DFT results

Q: What does r²SCAN give for tungsten dinitride (P6$_3$/mmc)?
A: The ΔE$_f$ is -0.36 eV per atom.

Task: estimate the r²SCAN result for the yttrium indium oxide Y$_4$In$_2$O (I4/mmm).
Answer: calculated band gap E$_g$ 0.00 eV

Q: What does r²SCAN give for Fe2O(PO4) (I41md)?
A: The ρ$_{calc}$ is 4.14 g/cc and the cohesion energy is 5.37 eV per atom.
As measured, Fe2O(PO4) (α, Pnma) has a density of 4.039 g/cm³ (single crystal).

Task: estimate the r2SCAN+rVV10 result for the cobalt iron selenide CoFeSe$_4$ (P2$_1$/c).
Answer: total magnetic moment per atom 0.17 Bohr magnetons per atom